LaN in P6₃/mmc, #194 | PBEsol | computed minimum direct energy gap: 0.203 eV